KSnO2 (P-1)
functional: r2SCAN meta-GGA
electron polaron level depth (E_CBM − ε_pol): 1.98 eV
self-trapping energy of the electron polaron: 0.42 eV
self-trapping energy E_ST of an electron polaron on a metal or metalloid atom: 0.42 eV

Sr3Zn2Bi4 (C2/m), (001)-oriented surface
functional: r2SCAN meta-GGA
r2SCAN molecular adsorption energy of H2: -0.08 eV